When a sheet of BiSbSe2Te (two layers, parallel, Se over Bi) is calculated with r2SCAN+D3(BJ), the interlayer binding energy of the bilayer is 0.292 J/m².
We ran LDA on TaMoSe2S2 in P-6m2, No. 187 ((2+2) SL) and found that its theoretical energy gap is 0.00 eV.
We ran LDA on orthorhombic silicon disulfide and found that its hole effective mass (harmonic mean over directions) is 1.307 m₀.
When AgPd in P3m1, No. 156 ((2+2) SL) is calculated with MACE-MPA-0 (machine-learned potential), the volume is 16.7 Å3/atom.
When MnCoPtNi in Pmmm is calculated with PBE, the electronic density of states near the Fermi level (within about 0.4 eV) is 1.186 states/eV per atom, the near-EF spin polarization is -7.93 % and the maximum spin magnetic moment on a single atom is 3.236 Bohr magnetons.
We ran LDA on Zr3Nb3Hg2 in R-3 (2 + 2 superlattice) (remark: doubtful: it includes the strain energy of another functional's geometry) and found that its E_f is -0.29 eV atom⁻¹.
We ran r²SCAN on FeCoNi in P3m1, No. 156 and found that its electronic density of states near the Fermi level (within about 0.4 eV) is 0.965 states/eV per atom, its near-EF spin polarization is -72.39 % and its maximum spin magnetic moment on a single atom is 2.840 Bohr magnetons.
When ZrTiN2 in P-3m1 (2 + 2 superlattice) is calculated with PBE, the theoretical energy gap is 0.00 eV.
We ran PBE on HfGeSi4C6 in P3m1, No. 156 ((1+1) SL) and found that its volume is 11.7 Å3/atom.
When an isolated sheet of indium monotelluride (InTe) (2L, θ = 180°, Te atop Te) is calculated with r²SCAN, the CBM depth below vacuum is 3.79 eV.
We ran HSE06@PBE on an isolated sheet of Ga2TeSe (double layer, 180° relative rotation, Se facing a hollow of the other layer) and found that its theoretical Eg (direct) is 1.568 eV.
When an isolated sheet of indium monosulfide (InS) (parallel-stacked bilayer, S on top of S) is calculated with PBE+D3(BJ), the CBM depth below vacuum is 4.64 eV.
When Ge2SnSiO8 in P1 (2 + 2 superlattice) is calculated with PBEsol (remark: doubtful), the theoretical energy gap is 2.92 eV.
We ran PET-MAD-S 1.6+D3(BJ) (machine-learned potential) on cubic MgAgF3 and found that its volume is 11.7 Å3/atom.
When Pd2Ni2SeSTe2 in P3m1, No. 156 ((1+1) SL) is calculated with rSCAN, the electronic density of states near the Fermi level (within about 0.4 eV) is 0.573 states/eV per atom.
When ZrTiSiGe in Pm, No. 6 ((1+1) SL) is calculated with PBE, the crystallographic density Dx is 5.864 g/cm^3, the mean nearest-neighbour (NN) spacing is 2.595 angstrom, the cell parameter a is 5.245 angstrom, the unit cell dimension b is 3.785 angstrom, the unit-cell parameter c is 6.840 angstrom and the ∠(a, c) of the conventional cell is 90.05 deg.
When γ-MoNi3 is calculated with r²SCAN (remark: doubtful: it includes the strain energy of another functional's geometry), the E_f is -0.05 eV atom⁻¹.
When an isolated sheet of InGaSe2 is calculated with PBE+D3(BJ) (remark: doubtful), the CBM depth below vacuum is 4.23 eV.
We ran r²SCAN on WSSe in P-6m2 (remark: doubtful: it includes the strain energy of another functional's geometry) and found that its E_f is -0.75 eV atom⁻¹.
When an isolated sheet of tungsten disulfide (WS2) (bilayer, one layer rotated by 180°, S directly above W) is calculated with RPBE, the theoretical Eg (direct) is 1.874 eV.
We ran SevenNet-0 (machine-learned potential) on TaRuRhCo in Pmmm and found that its E_f is -0.31 eV atom⁻¹.
We ran SevenNet-l3i5 (machine-learned potential) on Hg2Zn2TeSSe2 in R3m, No. 160 ((2+2) SL) and found that its E_f is -0.37 eV atom⁻¹.
When Ni2In-type FeNiGe is calculated with optB86b-vdW, the E_f is -0.16 eV atom⁻¹.
When PdPtGeSi in Pm, No. 6 ((1+1) SL) is calculated with LDA, the electronic density of states near the Fermi level (within about 0.4 eV) is 0.266 states/eV per atom.
When Mn2AsP in Pmc21 (1 + 1 superlattice) is calculated with r²SCAN, the electronic density of states near the Fermi level (within about 0.4 eV) is 0.489 states/eV per atom, the near-EF spin polarization is -23.94 % and the maximum spin magnetic moment on a single atom is 2.025 Bohr magnetons.
When Zn2SeS in P-4m2, No. 115 is calculated with HSE06@PBE, the theoretical energy gap is 2.50 eV.
When TiCrN2 in P4/mmm, No. 123 is calculated with PET-OMat-S (machine-learned potential), the bulk modulus K is 214 GPa.
We ran MACE-MPA-0 (machine-learned potential) on Zn4SSeTe2 in P4mm and found that its E_f is -0.32 eV atom⁻¹.
When Fe2Rh2N in P4/mmm, No. 123 is calculated with PBE, the E_f is 0.05 eV atom⁻¹.
When an isolated sheet of Cr2S2Se (bilayer, one layer rotated by 180°, S directly above Cr) is calculated with r²SCAN (remark: doubtful), the work function φ is 5.20 eV.
When a sheet of C (two layers, parallel, C over C) is calculated with LDA, the work function φ is 4.65 eV.
We ran PBE on lithium tetraselenophosphate (Li3PSe4) in I-42m, No. 121 and found that its conduction-band effective mass is 1.08 m₀.